First-principles data

With TASK, we obtain for an O vacancy with added H near the interface of SiO2 on the polar faces of 4H-SiC (3.1 Å into the amorphous SiO2 from interface 1, the Si face, (0001), of 4H-SiC against SiO2) (remark: one site in one model; a metastable level in HSE06; the passivant doesn't stay bonded at the defect; the same calculation in HSE06 missed its lab check) a (+3/+2) charge transition level above the VBM of 4H-SiC of 0.24 eV.